DFT results

PBEsol ΔSCF on r2SCAN+rVV10 geometries predicts that an N atom (in C6H16MoN3; bonded to 2 C and Mo) of the adsorbed product of the step O-Mo(NtBu)2(NMe2)* → O-Mo(NtBu)(NMe2)(NH)* + Me2C=CH2 (earlier: Mo(NtBu)2(NMe2)2 binds at O-H and loses NMe2 as HNMe2) on hydroxylated α-cristobalite SiO$_{2}$(101) (single silanols, 4.9 OH/nm²) (coverage 0.61 × 10¹⁴ cm⁻²) (remark: its lab check passed, but had no case like this; the product may have lower forms) has a N 1s core ionization energy (relative to the vacuum level of the surface with no adsorbate, calibrated using one experimental peak) of 404.29 eV.
r2SCAN ΔSCF on r2SCAN+rVV10 geometries gives an N atom (in C4H11NSi; bonded to 2 C and Si) of the adsorbed product of the step N-SiH2(NEt2)* + H → N-SiH2(NEtCHMe)* + H2 (earlier: SiH2(NEt2)2 binds at N-H and loses NEt2 as HNEt2) on β-Si$_{3}$N$_{4}$(0001) (6.0 NH$_{2}$/nm², 6.0 NH/nm²) (coverage 0.67 × 10¹⁴ cm⁻²) (remark: its lab check passed, but had no case like this; the product may have lower forms) a N 1s core ionization energy (relative to the vacuum level of the surface with no adsorbate, calibrated using one experimental peak) of 402.91 eV, a ΔE$_{B}$(N 1s) relative to the substrate line of 2.49 eV, an initial-state contribution to the substrate-referenced nitrogen 1s binding-energy shift of 1.91 eV and a final-state relaxation term in BE(N 1s) − BE(substrate N 1s) of 0.58 eV.